First-principles data

| Crystal | Space group | System | Functional | Remark | Result | experiment |
|---|---|---|---|---|---|---|
| ordered ScTa0.5Nb0.5O4 | I-4, no. 82 | ε_biax = -2% in the (001) plane | PBE0 | - | computed smallest direct gap 6.270 eV | - |
| Sc2O3 | P-3m1 | - | PBEsol | - | density 4.238 g/cm³; mean distance to the nearest neighbour 2.092 Å; lattice constant a 3.355 Å; lattice constant c 5.544 Å; mean distance from the Sc site to its 7 nearest neighbours 2.201 Å | Sc2O3 (body-centred cubic, Ia-3): density = 3.864 g/cm³ |
| ordered InAl0.5Ga0.5O3 | Cm, no. 8 | - | MACE-MPA-0 (machine-learned potential) | - | volume 12.0 Å³/atom | - |
| GeSi11 | Cm, no. 8 | - | PET-MAD-S 1.6 (machine-learned potential) | - | shear modulus (Hill average) 54.71 GPa; Young's modulus (Hill average) 135.3 GPa; Poisson's ratio (Hill average) 0.237; Vickers hardness (empirical estimate) 8.261 GPa; longitudinal speed of sound in a polycrystal 7.822 km/s; transverse speed of sound in a polycrystal 4.593 km/s | - |
| ordered Ge2.5Si0.5N4 | F-43m, no. 216 | -3% biaxial (001) strain at constant perpendicular cell length | HSE06@PBE | - | computed band gap 3.09 eV | - |
| PdHfO3 | R-3 | +2% uniaxial strain along [0001] | PBE | - | mean transverse strain -0.557 % | - |
| NbW2C3 | P63/mmc, no. 194 | - | PW91 | doubtful: the cells may differ in a second way, such as a distortion that only some of them made, so their differences needn't come from the stated change | energy relative to the P3m1 order with 17% unlike pairs -413.9 meV/atom | - |
| Mg3InGaO6 | R3m, no. 160 | - | r²SCAN | doubtful: it includes the strain energy of another functional's geometry | formation energy -2.53 eV/atom | - |